DFT results

Ag1 Ge1 Yb1 (P-62m) was studied in AM05, where its formation energy equals -0.54 eV/atom.